Simulation summary

WO3 (P-42_1m, No. 113) by r2SCAN → magnetic moment 0.00 μB per atom
SrSO4 (Ia-3d, No. 230) by PBEsol → shear modulus 23 GPa, Young's modulus E 59 GPa; vs measured: SrSO4 (celestite, Pnma): shear modulus = 21.4 GPa (isotropic polycrystal average)